First-principles data

* Ge$_{2}$Bi$_{2}$Se$_{5}$, 2D sheet: HSE CBM depth below vacuum 4.80 eV
* Zr$_{8}$Rh$_{2}$FeNi (P42$_{1}$2, no. 90), (001) plane strained biaxially by -2.25%: SG4 DOS within ~0.4 eV of E$_{F}$ 1.108 states/eV per atom